DFT results

We ran DFT-PBEsol on N substituting for C (4-fold site) in HfC (P63mc) (1 in 16) and found that its lattice constant a is 3.717 Å, its lattice constant c is 9.920 Å, its mean distance from the doped site to its 4 nearest neighbours is 2.131 Å and its change in volume per atom is 4.792 %. When a (010) slab of lautite (CuAsS) (#62) (slab thickness = 5.6 Å) is calculated with rSCAN, the computed smallest direct gap is 1.075 eV. When a (110) slab of BN (boron nitride) (#216) (slab thickness = 5.1 Å) is calculated with DFT-r2SCAN, the electron affinity is 3.58 eV. In experiments on BN (cubic, F-43m), the electron affinity is -0.3 eV. When the (110) surface of chalcopyrite CuGaSe2 (I-42d) (6.0 Å film) is calculated with HSE06+D3(BJ), the ionization potential is 6.04 eV. When a neutral Sc monovacancy (V_Sc) (site 3 of 3) in MgSc7 (#187) (calculated in a cell of 24 atoms) is calculated with DFT (LDA), the density of states within about 0.4 eV of the Fermi level is 1.694 states/eV per atom. When a neutral Ca-on-Sb antisite (Ca_Sb) in CaMn2Sb2 (#164) (-2.4% biaxial epitaxial strain on (0001) (ordered-phase indexing), 30-atom simulation cell, elemental phases as reference) is calculated with DFT-r2SCAN (remark: doubtful: it includes the strain energy of another functional's geometry), the formation energy is 4.64 eV. We ran DFT-PBEsol on cinnabar-type cadmium(II) telluride (remark: doubtful: the gap is so narrow that the bands may be crossed or inverted) and found that its computed band gap is 0.10 eV. When CdTe (F-43m) is measured, the band gap is 1.49 eV (300 K). We ran SevenNet-0 (machine-learned potential) on a (010) slab of Fe5Ni (#65) (slab thickness = 5.9 Å) and found that its surface energy is 1.38 J/m2.